Zr4CoNi3Bi4 in P-43m; HSE06 (remark: doubtful); ΔH_mix relative to ZrNiBi (F4̄3m) and ZrCoBi (F4̄3m): -5.098 meV per atom
Zr₂CoNiBi₂ in P4̄m2; LDA (remark: doubtful); ΔH_mix relative to ZrNiBi (F4̄3m) and ZrCoBi (F4̄3m): -1.396 meV per atom